Simulation summary

HSE06 predicts that O vacancy in BaHf(PO4)2 in C2/m (site 4i at 0.31 0 0.9) (remark: further charges may be stable) has a (0/+2) transition level above the valence band of 3.01 eV and a (0/+2) transition level below the conduction band of 3.81 eV.
r2SCAN predicts that the 193Ir Mössbauer effect in ordered Sr0.5Ca0.5Ir2 in F-43m has a ΔEQ(Ir) of -2.82 mm/s, an electric field gradient Vzz at Ir of -18.3 ×10²¹ V/m² and a ηQ(Ir) of 0.00.
r2SCAN with HSE06 band edges gives a Ti substitutional on Nb in Ba2InNbO6 (barium indium niobate) in Fm-3m (in the growth environment that most promotes this defect) (remark: further charges may be stable) a defect formation energy at the valence band maximum (q = 0) of 0.97 eV and a defect formation energy at the valence band maximum (q = -1) of 1.91 eV.
r2SCAN predicts that the 193Ir Mössbauer spectrum of RhIrPt2 in P4/nmm has a ΔEQ(Ir) of -0.07 mm/s.
r2SCAN predicts that La2IrPd3As4 in P-4m2 has an electric field gradient Vzz at Ir of -13.7 ×10²¹ V/m² and a ηQ(Ir) of 0.00.
r2SCAN + spin-orbit coupling predicts that ZrCuSiP in P4/nmm (remark: The undoped crystal's own electrons and holes change the coefficient by 10 μV/K or more up to 10²¹ per cm³ at 300 K, up to 10²¹ at 600 K and up to 10²¹ at 900 K, and the second set's often at heavier doping and lower temperature too. Those values, of which some even have their sign reversed, hang on the overlap, and on giving electrons and holes the same relaxation time. r2SCAN can close a real gap. HSE06 gives these bands no gap) has an intrinsic Saa(300 K) of -7 μV/K and a thermopower S (undoped, c direction, 300 K) of -3 μV/K.
r2SCAN+rVV10 shifted to the HSE06 gap predicts that Cs6I5 in C2/m has a calculated offset of the absorption onset above the band gap of 0.17 eV, a direct absorption edge (α = 10 μm⁻¹) of 0.82 eV, a linear absorption coefficient (direct transitions, 589 nm) of 1.9 per μm and an ideal PCE at 0.5 μm absorber thickness (direct transitions only) of 12.2 %.
r2SCAN gives GaN(0001) contacted by ErH2 a specific interfacial energy of 0.90 J m⁻².
r2SCAN predicts that the 189Os Mössbauer effect in UOs2Si2 in I4/mmm has an isomer shift δ at the Os site referred to the iridium-189 source of 0.00 mm/s, an e²qQ for Os of 5.54 mm/s, an electric field gradient Vzz at Os of 7.78 ×10²¹ V/m² and a ηQ(Os) of 0.18.
r2SCAN with HSE06 band edges predicts that an O interstitial in SrY2O4 (strontium yttrium oxide) in Cmcm (in the growth environment that most promotes this defect) has a defect formation energy at the valence band maximum (q = +1) of 0.87 eV.
r2SCAN+rVV10 predicts that IrSeCl in P3m1 has an electric field gradient Vzz at Ir of -0.65 ×10²¹ V/m², a ηQ(Ir) of 0.00, an absolute value of eQV_zz/h at the iridium nucleus of 12.8 MHz and a position of the highest-frequency peak in the iridium NQR spectrum of 6.40 MHz.
r2SCAN gives Sc6Fe2Cu in Immm a T_Curie of 479 K, a TMF of 905 K, a Curie-Weiss temperature θCW of 905 K and a magnon band width of 381 meV.
r2SCAN predicts that Sr5Ge2Sb in I4/mcm has a distance to the convex hull of 0.0 meV atom⁻¹, a cohesion energy of 3.28 eV/atom and a spin-orbit-corrected formation energy per atom of -0.874 eV/atom.
r2SCAN gives FeNi2Au in I4/mmm an electric field gradient Vzz at Au of -3.82 ×10²¹ V/m², a ηQ(Au) of 0.00, an absolute value of eQV_zz/h at the gold nucleus of 50.5 MHz and a position of the highest-frequency peak in the gold NQR spectrum of 25.3 MHz.
r2SCAN+rVV10 predicts that Sr3PBr3 in I4132 (absolute temperature 300 K) has a median phonon mean free path for heat conduction of 22 nm, a median group speed of heat-conducting phonon modes of 1.5 km s⁻¹ and a κ-weighted median phonon relaxation time of 17 ps.
r2SCAN predicts that the 197Au Mössbauer effect in ZrTiAu2Ge4 in P4mm has a ΔEQ(Au) of 0.84 mm/s, an electric field gradient Vzz at Au of 7.79 ×10²¹ V/m² and a ηQ(Au) of 0.26.